Computed values

[DFT-r2SCAN] rhombohedral LiAg3Ta4O12 (lithium silver tantalum oxide) (R3, No. 146), (01-12)-oriented surface: E_surf = 1.11 J/m²
[DFT-r2SCAN] Ba7Sr6Hg(O2)14 (P-1), (21-2) surface: E_surf = 0.48 J/m²
[DFT-r2SCAN] (110) cubic ZrBaO3 surface: E_surf = 1.35 J/m²
[r2SCAN+rVV10] trigonal Ba3In2Te4 (barium indium telluride) (P-3m1, No. 164), (01-13)-oriented surface: E_surf = 0.34 J/m²
[r2SCAN+rVV10] Ba2MgCl6 (P-3), (01-12) surface: E_surf = 0.39 J/m²
[DFT-r2SCAN] (-121) triclinic Ga2Ge2O7 surface (P-1, No. 2): E_surf = 1.15 J/m²
[DFT-r2SCAN] (101) tetragonal In2Zn5Mg6Sb2O18F2 surface (I-4, No. 82) (remark: may be polar): E_surf = 1.48 J/m²
[r2SCAN+rVV10] AgPa3O8 (P-3m1), (0001) surface: E_surf = 0.64 J/m²
[DFT-r2SCAN] rhombohedral Fe3Ni3In2N2 (iron nickel indium nitride) (R-3m, No. 166), (11-23)-oriented surface: E_surf = 1.47 J/m²
[DFT-r2SCAN] CoNi6Ge (Fm-3m), (111) surface: E_surf = 1.91 J/m²
[DFT-r2SCAN] tetragonal Sr2MgMoO6 (strontium magnesium molybdenum oxide) (I4/m, No. 87), (110)-oriented surface: E_surf = 1.24 J/m²
[DFT-r2SCAN] rhombohedral MgNi7Ti4O16 (magnesium nickel titanium oxide) (R-3m, No. 166), (11-23)-oriented surface (remark: may be polar): E_surf = 1.74 J/m²